{"compound": "amorphous In-Ga-Zn-O (In:Ga:Zn = 1:3:2)", "system": "Ga atom (bonded to 4 O; 3.03 Å from the defect) at an O vacancy holding one H (charge -1; as H on metal; the missing O was bonded to 2 In and 1 Ga; nearest metals Ga at 1.8 Å, In at 1.8 Å, In at 2.0 Å, Ga at 3.2 Å and Ga at 3.2 Å)", "method": "HSE06 on r2SCAN geometries", "remark": "such values missed their lab check; a learned potential made the glass; it may ionize in a larger cell; metals trap two of the electrons, and in HSE06 such forms are almost never as stable as charge +1", "⁷¹Ga quadrupolar coupling constant C_Q [MHz]": 13.0}
{"compound": "CHC overlayer on the Al-terminated (110) face of γ-TiAl", "system": "periodic surface cell of 1.37 square nanometres", "method": "rev-vdW-DF2", "Φ(θ = 5.8 nm⁻²) [eV]": 3.76, "mean atoms-in-molecules (Bader) net charge per adsorbate at 5.8 per square nanometre [e]": -2.66, "Φ(θ = 7.3 nm⁻²) [eV]": 3.50}
{"compound": "Sc in place of Al paired with a vacancy of N at the 180° domain wall on (21-30) in wurtzite AlN", "system": "an IDB* with a kink every 2½ cells, whose step moves those kinks, charge +1, defect at (0.333, 0.667, 0) and (0.667, 0.333, 0) of the non-polar parent's cell, one defect per 82 Å² of wall", "method": "HSE06 on r2SCAN+rVV10 geometries", "remark": "not checked against measurements", "clean-wall barrier for an equal wall area [eV]": 1.011}
{"compound": "BeO (beryllium oxide)", "space_group": "No. 186", "system": "shear displacement of 1/3[-1-123] across the (11-22) slip plane, interplanar spacing 0.86 Å at the slip plane", "method": "HSE06 on r2SCAN geometries", "remark": "not checked against measurements", "γ_usf with in-plane atomic positions held fixed and relaxation along the plane normal [mJ/m²]": 3289}